Simulation summary

crystal; system; theory; remark; result
WN/o-HfO2/WN stack in short circuit ((001)-oriented Pca2_1 film, W-terminated (0001) electrodes); 8 cation planes thick, NiAs-type WN strained to fit the film, abrupt single-domain model, polarization counted from cubic fluorite; PBEsol on r²SCAN+rVV10 geometries; "the same calculation in r2SCAN+rVV10 missed its lab check; the electrode is strained by up to 6.7%; includes any change in the interface's bonding"; ferroelectric modulation of the electron barrier height (polarisation away from minus towards the electrode) -0.38 eV
amorphous multicomponent oxide with In, Ga and Zn cations in a mole ratio of 3:2:1; "O atom (bonded to 1 In and 2 Ga; 3.94 Å from the defect) at an O vacancy holding one H (charge +1; as H on metal; the missing O was bonded to 2 In and 2 Ga; nearest metals Ga at 2.1 Å, In at 2.2 Å, In at 2.2 Å, Ga at 2.4 Å and In at 3.5 Å)"; LAK on r²SCAN geometries; "such values missed their lab check; a learned potential made the glass"; ¹⁷O NMR quadrupolar coupling parameter C_Q 2.72 MHz
adsorbed C2H4 on an unsupported MoS2 monolayer; coverage 0.72 per nm², intact; r²SCAN+rVV10; not checked against measurements; E_slab+ads − E_slab − E_ads,free -0.19 eV
gaseous CF3CH=CHCF3⁻; doublet, anion of: (E)-1,1,1,4,4,4-hexafluoro-2-butene; ωB97X-D3(BJ); -; "shortest carbon–fluorine bond length 1.371 Å; length of the longest C–F bond 1.409 Å; shortest carbon–carbon bond length 1.415 Å; maximum carbon-carbon bond distance 1.443 Å; d(C-H) 1.083 Å"
free-standing monolayer GaTe; -; HSE06; -; computed energy band gap 2.17 eV
amorphous InGaZnO4 with a low mass density of 5.53 g cm⁻³; "O atom (bonded to 3 Ga; 2.87 Å from the defect) at interstitial H (charge -1; as a hydroxyl; nearest metals Zn at 2.4 Å, Zn at 2.4 Å, Ga at 2.5 Å, In at 2.9 Å and Ga at 2.9 Å)"; r2SCAN; "such values missed their lab check; a learned potential made the glass; metals trap two of the electrons, and in HSE06 such forms are almost never as stable as charge +1; includes a lasting rearrangement of the glass"; "¹⁷O NMR quadrupolar coupling parameter C_Q 5.72 MHz; electric-field-gradient (EFG) asymmetry η 0.21"
bare (0001) face of ruthenium; "reaction Ru(tmm)(CO)3 → C7H5O3Ru* + H* (by C-H scission; Ru(tmm)(CO)3 = tricarbonyl(trimethylenemethane)ruthenium) at a full inhibitor layer of pentanenitrile (bound by BuCN → C5H8N* + ½ H2; 2.5 per nm²), less one molecule per cell,, 1.57 nm² cell, gas at 10 Pa"; transition-state theory on optB88-vdW//r²SCAN+rVV10; "not checked against measurements; with estimated vibrations"; "Arrhenius E_a of the reaction from the adsorbed state at 250 °C 0.51 eV; log10 of the forward rate constant from the adsorbed state (s⁻¹) at 250 °C 8.2; log10(k_−1/s⁻¹) for the reverse step at 250 °C 8.7; log10 of the probability of reaction per gas-surface collision at 250 °C 0.0"
anosovite-type tantalum(V) nitride; tin-for-tantalum substitution, on the 8f site with 6 N neighbours at a mean 2.09 Å; HSE06; -; "nearest-neighbour Sn–N distance, charge state +3 2.03 Å; Sn dopant offset from the lattice site at q = +3 0.52 Å; nearest-neighbour Sn–N distance, charge state -1 2.03 Å; Sn dopant offset from the lattice site at q = -1 0.07 Å"